Computed values

Tc-Co-Ga compound TcCo$_2$Ga$_4$ [P4/mmm], (100) surface
functional: DFT-r2SCAN
surface energy: 1.60 J/m²

Ba2GeTe2Se2 [P21/m], (11-2) surface
functional: r2SCAN+rVV10
surface energy: 0.41 J/m²

CdSnGeAsP [P1], (011) surface
functional: DFT-r2SCAN
surface energy: 0.69 J/m²

KNaSO4 [P3m1], (10-11) surface
functional: r2SCAN+rVV10
surface energy: 0.50 J/m²

Ba$_3$P$_6$O$_6$N$_8$ [P$\bar{3}$], (21$\bar{3}$0) surface
functional: DFT-r2SCAN
surface energy: 1.06 J/m²

CuAu-I In$_{0.5}$Al$_{0.5}$As, (001) surface
functional: r2SCAN+rVV10
surface energy: 1.02 J/m²

lithium rhodium tin oxide LiRhSnO$_4$ [Imma], (010) surface
functional: DFT-r2SCAN
surface energy: 1.28 J/m²

YSb$_3$S$_6$ [P2$_1$/m], (100) surface
functional: r2SCAN+rVV10
surface energy: 0.28 J/m²

strontium tantalum oxide Sr$_3$Ta$_2$O$_8$ [C2/c], (22$\bar{1}$) surface
functional: DFT-r2SCAN
surface energy: 0.65 J/m²

YGaN2 [Pmc21], (120) surface
functional: DFT-r2SCAN
surface energy: 1.27 J/m²

niobium gallium carbide Nb$_5$GaC$_2$ [Immm], (011) surface
functional: DFT-r2SCAN
surface energy: 2.28 J/m²

Hf-Ni-Ga compound Hf$_2$NiGa$_3$ [R$\bar{3}$m], (11$\bar{2}$0) surface, ISPIN = 1
functional: DFT-PBEsol
surface energy: 1.84 J/m²